{"compound": "Zn₂Cd₄SeTe₅", "space_group": "Pmm2, orthorhombic", "system": "+2.4% biaxial strain in the (010) plane, other dimensions held", "method": "revPBE+D3", "theoretical smallest direct gap [eV]": 0.549}
{"compound": "stannite Cu₂CdSiTe₄", "system": "+0.8% uniaxial strain along [110]", "method": "GGA-PBEsol", "energy relative to the unstrained cell [meV/atom]": 0.248}
{"compound": "ordered MoS₀.₅SeTe₀.₅", "space_group": "P3m1, trigonal", "system": "+0.8% biaxial strain in the (0001) plane", "method": "GW (G0W0 from PBE)", "theoretical band gap [eV]": 0.7}
{"compound": "NaGd₃GeS₇", "space_group": "P6₃, hexagonal", "method": "PBE+U", "net magnetic moment [μB per atom]": 1.8}
{"compound": "hexagonal-diamond Ge", "system": "-1.2% biaxial strain in the (0001) plane", "method": "PET-MAD-S 1.6 (machine-learned potential)", "energy relative to the unstrained cell [meV/atom]": 3.121, "mean in-plane stress, positive in tension [GPa]": -1.859}
{"compound": "Si₆CGe₅", "space_group": "P3m1, trigonal", "system": "+0.8% biaxial strain in the (0001) plane", "method": "GGA-PBE", "theoretical band gap [eV]": 0.0}
{"compound": "MoReTe₄", "space_group": "P6̄m2, hexagonal", "system": "at 3 GPa", "method": "GGA-PBE", "remark": "doubtful", "net magnetic moment [μB per atom]": 0.1}
{"compound": "LiSbBr₄", "system": "nanosheet", "method": "HSE06 hybrid DFT", "theoretical smallest direct gap [eV]": 2.949}